Simulation summary

WC predicts that CoNiAl$_{2}$ (space group P2/m, monoclinic) ((010) biaxial strain, ε = +0.75%) has a magnetic moment of 0.18 μB per atom. MACE-MPA-0 (machine-learned potential) gives Li$_{2}$SnN$_{2}$ (space group P$\bar{3}$m1, trigonal) (under +1.12% shear between [0001] and [1$\bar{1}$00]) an energy relative to the unstrained structure of 0.294 meV/atom and a shear stress τ of 0.816 GPa.